First-principles data

With PET-OMat-S (machine-learned potential), we obtain for CoVSi2 (#129) an elastic stiffness coefficient c44 of 131.2 GPa, an ω_max(Γ) of the simulation cell of 417.7 cm⁻¹, a Hill-averaged Poisson ratio of 0.230, a longitudinal acoustic velocity (polycrystalline average) of 7.530 km/s, a polycrystalline transverse sound velocity of 4.460 km/s and an elastic-constant Debye temperature TD of 635.9 K.